First-principles data

| formula | system | theory | remark | result |
|---|---|---|---|---|
| gaseous CH3CH(CH3)OH | 10 Pa in 100 Pa of N2 | unimolecular rate theory on ωB97M-V//PBE0-D3(BJ) | this method missed its lab check on main-group rates | log10 of the total unimolecular decomposition rate constant in s⁻¹ at 100 °C, one-step channels -24.1; log10 of the total unimolecular decomposition rate constant in s⁻¹ at 200 °C, one-step channels -16.1; log10 of the total unimolecular decomposition rate constant in s⁻¹ at 300 °C, one-step channels -10.9; log10 of the total unimolecular decomposition rate constant in s⁻¹ at 400 °C, one-step channels -7.3; T(k<sub>tot</sub> = 0.01 s⁻¹) for one-step unimolecular decomposition 610 °C |
| gaseous Zn(C2H5)I | 10 Pa in 100 Pa of N2 | unimolecular rate theory on ωB97M(2)//PBE0-D3(BJ) | the same calculation in ωB97M-V missed its lab check on main-group rates | log10 of the total unimolecular decomposition rate constant in s⁻¹ at 100 °C, one-step channels -16.7; log10 of the total unimolecular decomposition rate constant in s⁻¹ at 200 °C, one-step channels -10.4; log10 of the total unimolecular decomposition rate constant in s⁻¹ at 300 °C, one-step channels -6.3; log10 of the total unimolecular decomposition rate constant in s⁻¹ at 400 °C, one-step channels -3.4; T(k<sub>tot</sub> = 0.01 s⁻¹) for one-step unimolecular decomposition 460 °C |
| gaseous Al(C2H5)2Br | 10 Pa in 100 Pa of N2 | unimolecular rate theory on r2SCAN-D4//PBE0-D3(BJ) | the same calculation in ωB97M-V missed its lab check on main-group rates | log10 of the total unimolecular decomposition rate constant in s⁻¹ at 100 °C, one-step channels -4.5; log10 of the total unimolecular decomposition rate constant in s⁻¹ at 200 °C, one-step channels -0.8; log10 of the total unimolecular decomposition rate constant in s⁻¹ at 300 °C, one-step channels 1.6; log10 of the total unimolecular decomposition rate constant in s⁻¹ at 400 °C, one-step channels 3.4; T(k<sub>tot</sub> = 0.01 s⁻¹) for one-step unimolecular decomposition 165 °C |
| gaseous AlH(CH3)I | 10 Pa in 100 Pa of N2 | unimolecular rate theory on ωB97M-V//PBE0-D3(BJ) | this method missed its lab check on main-group rates; faster routes may be missing | log10 of the total unimolecular decomposition rate constant in s⁻¹ at 100 °C, one-step channels -23.9; log10 of the total unimolecular decomposition rate constant in s⁻¹ at 200 °C, one-step channels -16.1; log10 of the total unimolecular decomposition rate constant in s⁻¹ at 300 °C, one-step channels -11.1; log10 of the total unimolecular decomposition rate constant in s⁻¹ at 400 °C, one-step channels -7.5; T(k<sub>tot</sub> = 0.01 s⁻¹) for one-step unimolecular decomposition 645 °C |
| gaseous Al(N(CH3)2)2Br | 10 Pa in 100 Pa of N2 | unimolecular rate theory on PBE0-D3(BJ) | the same calculation in ωB97M-V missed its lab check on main-group rates | log10 of the total unimolecular decomposition rate constant in s⁻¹ at 100 °C, one-step channels -10.2; log10 of the total unimolecular decomposition rate constant in s⁻¹ at 200 °C, one-step channels -5.2; log10 of the total unimolecular decomposition rate constant in s⁻¹ at 300 °C, one-step channels -1.9; log10 of the total unimolecular decomposition rate constant in s⁻¹ at 400 °C, one-step channels 0.4; T(k<sub>tot</sub> = 0.01 s⁻¹) for one-step unimolecular decomposition 295 °C |
| gaseous SiI3OCH(CH3)2 | 10 Pa in 100 Pa of N2 | unimolecular rate theory on ωB97M(2)//PBE0-D3(BJ) | the same calculation in ωB97M-V missed its lab check on main-group rates | log10 of the total unimolecular decomposition rate constant in s⁻¹ at 100 °C, one-step channels -16.9; log10 of the total unimolecular decomposition rate constant in s⁻¹ at 200 °C, one-step channels -10.3; log10 of the total unimolecular decomposition rate constant in s⁻¹ at 300 °C, one-step channels -6.0; log10 of the total unimolecular decomposition rate constant in s⁻¹ at 400 °C, one-step channels -3.0; T(k<sub>tot</sub> = 0.01 s⁻¹) for one-step unimolecular decomposition 440 °C |
| gaseous PtO2 | 10 Pa in 100 Pa of N2 | unimolecular rate theory on ωB97M-V//PBE0-D3(BJ) | this method missed its lab check on main-group rates; unsure, as CCSD(T) disagrees; spin-contaminated | log10 of the total unimolecular decomposition rate constant in s⁻¹ at 100 °C, one-step channels -36.3; log10 of the total unimolecular decomposition rate constant in s⁻¹ at 200 °C, one-step channels -26.5; log10 of the total unimolecular decomposition rate constant in s⁻¹ at 300 °C, one-step channels -20.1; log10 of the total unimolecular decomposition rate constant in s⁻¹ at 400 °C, one-step channels -15.6 |
| gaseous SiF(CH3)3 | 10 Pa in 100 Pa of N2 | unimolecular rate theory on ωB97M-V//PBE0-D3(BJ) | this method missed its lab check on main-group rates; faster routes may be missing | log10 of the total unimolecular decomposition rate constant in s⁻¹ at 100 °C, one-step channels -33.7; log10 of the total unimolecular decomposition rate constant in s⁻¹ at 200 °C, one-step channels -23.6; log10 of the total unimolecular decomposition rate constant in s⁻¹ at 300 °C, one-step channels -17.1; log10 of the total unimolecular decomposition rate constant in s⁻¹ at 400 °C, one-step channels -12.2; T(k<sub>tot</sub> = 0.01 s⁻¹) for one-step unimolecular decomposition 745 °C |
| gaseous SiH3OCH3 | 10 Pa in 100 Pa of N2 | unimolecular rate theory on ωB97M(2)//PBE0-D3(BJ) | the same calculation in ωB97M-V missed its lab check on main-group rates | log10 of the total unimolecular decomposition rate constant in s⁻¹ at 100 °C, one-step channels -25.3; log10 of the total unimolecular decomposition rate constant in s⁻¹ at 200 °C, one-step channels -17.1; log10 of the total unimolecular decomposition rate constant in s⁻¹ at 300 °C, one-step channels -11.7; log10 of the total unimolecular decomposition rate constant in s⁻¹ at 400 °C, one-step channels -7.9; T(k<sub>tot</sub> = 0.01 s⁻¹) for one-step unimolecular decomposition 650 °C |
| gaseous Al(N(CH3)2)2I | 10 Pa in 100 Pa of N2 | unimolecular rate theory on CCSD(T)//PBE0-D3(BJ) | the same calculation in ωB97M-V missed its lab check on main-group rates | log10 of the total unimolecular decomposition rate constant in s⁻¹ at 100 °C, one-step channels -11.5; log10 of the total unimolecular decomposition rate constant in s⁻¹ at 200 °C, one-step channels -6.2; log10 of the total unimolecular decomposition rate constant in s⁻¹ at 300 °C, one-step channels -2.8; log10 of the total unimolecular decomposition rate constant in s⁻¹ at 400 °C, one-step channels -0.4; T(k<sub>tot</sub> = 0.01 s⁻¹) for one-step unimolecular decomposition 330 °C |
| gaseous AlH2Br | 10 Pa in 100 Pa of N2 | unimolecular rate theory on PBE0-D3(BJ) | the same calculation in ωB97M-V missed its lab check on main-group rates | log10 of the total unimolecular decomposition rate constant in s⁻¹ at 100 °C, one-step channels -26.6; log10 of the total unimolecular decomposition rate constant in s⁻¹ at 200 °C, one-step channels -18.6; log10 of the total unimolecular decomposition rate constant in s⁻¹ at 300 °C, one-step channels -13.4; log10 of the total unimolecular decomposition rate constant in s⁻¹ at 400 °C, one-step channels -9.8 |
| gaseous SiH2Cl2 | 10 Pa in 100 Pa of N2 | unimolecular rate theory on PBE0-D3(BJ) | the same calculation in ωB97M-V missed its lab check on main-group rates | log10 of the total unimolecular decomposition rate constant in s⁻¹ at 100 °C, one-step channels -25.6; log10 of the total unimolecular decomposition rate constant in s⁻¹ at 200 °C, one-step channels -17.4; log10 of the total unimolecular decomposition rate constant in s⁻¹ at 300 °C, one-step channels -12.1; log10 of the total unimolecular decomposition rate constant in s⁻¹ at 400 °C, one-step channels -8.4; T(k<sub>tot</sub> = 0.01 s⁻¹) for one-step unimolecular decomposition 715 °C |